Calculated properties

a-InGaZnO₄ (cooling rate 3 K/ps), Zn atom (bonded to 4 O; 2.99 Å from the defect) at interstitial H (charge +1; as a hydroxyl; nearest metals Zn at 2.4 Å, In at 2.6 Å, In at 2.7 Å, Zn at 2.9 Å and Zn at 3.0 Å) / r2SCAN (remark: not checked against measurements; a learned potential made the glass; without the cell's charged background, about 0.2 eV higher per unit of positive charge; with the core hole its sign may differ) / initial-state Zn 1s binding-energy shift (relative to its element's mean in the defect-free film) -0.07 eV / initial-state Zn 1s binding-energy shift (relative to the same atom without the defect) 0.07 eV